Calculated properties

According to r2SCAN on HSE06 geometries, interstitial nickel (Niᵢ) in α-GaN (charge +1, spin 1/2, about Cs symmetry, nucleus: Ga with 4 N at 1.89 to 2.05 Å and 1 Ni at 2.42 Å, 2.42 Å from the atom with the most spin) has an e²qQ/h for ⁶⁹Ga of -26.6 MHz and a spin-up minus spin-down electron count in the atom's Voronoi cell of -0.003 electrons.